DFT results

DFT-r2SCAN run on rutile hafnium oxide finished: calculated band gap = 4.53 eV [experiment: HfO2 (amorphous): band gap = 5.7 eV (electron energy loss spectroscopy)]
rev-vdW-DF2 run on Sr7CaSb2As2 (space group C2), middle pair finished: density of states within about 0.4 eV of the Fermi level = 0.503 states/eV per atom
optB88-vdW run on Ti5Nb (space group P2/m) finished: calculated band gap = 0.00 eV
TASK run on MgZn2S3 (space group Cmc21, orthorhombic), (100) facet, film 11.6 angstroms in thickness finished: calculated smallest direct gap = 4.740 eV